Calculated properties

r²SCAN run on Pb2CaNP in P4/mmm, on the lattice of Pb2CaNAs finished: mean distance to the nearest neighbour = 2.630 Å, mean distance from the P site to its 12 nearest neighbours = 3.466 Å
r²SCAN run on Sc-Ta-Co compound Sc3TaCo4 in P4/mmm, (001) biaxial strain, ε∥ = +2%, ε⊥ = 0 finished: mean distance to the nearest neighbour = 2.667 Å, shortest distance from Ta to its first shell of neighbours = 2.600 Å, longest distance from Ta to its first shell of neighbours = 2.600 Å
r²SCAN run on ZrRh4Ga3 in R-3m, +2% biaxial strain in the (0001) plane, other dimensions held finished: mean distance to the nearest neighbour = 2.594 Å, shortest distance from Zr to its first shell of neighbours = 2.729 Å, longest distance from Zr to its first shell of neighbours = 3.098 Å
PBEsol run on Ag4C4N4Te3S in Pm, (001) biaxial strain, ε∥ = +4.5%, ε⊥ = 0 finished: mean distance to the nearest neighbour = 1.615 Å, shortest distance from Ag to its first shell of neighbours = 2.167 Å, longest distance from Ag to its first shell of neighbours = 2.182 Å
r²SCAN run on MoAl2SbO8 in Cmmm, cell parameters taken from MoIn2SbO8 finished: mean distance to the nearest neighbour = 2.018 Å, mean distance from the Al site to its 6 nearest neighbours = 2.071 Å
PBEsol run on Mn-Rh-Ga compound MnRh5Ga6 in Immm, cell parameters taken from MnCo5Ga6 finished: mean distance to the nearest neighbour = 2.436 Å, mean distance from the Rh site to its 8 nearest neighbours = 2.482 Å
PBEsol run on Ir-Pt-Ni compound Ir2Pt3Ni2 in R3m, cell parameters taken from Co2Pt3Ni2 finished: mean distance to the nearest neighbour = 2.524 Å, mean distance from the Ir site to its 12 nearest neighbours = 2.622 Å
r²SCAN run on Pb4SSeTe2 in Imma, [010], [001] shear strain component = +4.5% finished: mean distance to the nearest neighbour = 3.097 Å, shortest distance from S to its first shell of neighbours = 3.041 Å, longest distance from S to its first shell of neighbours = 3.055 Å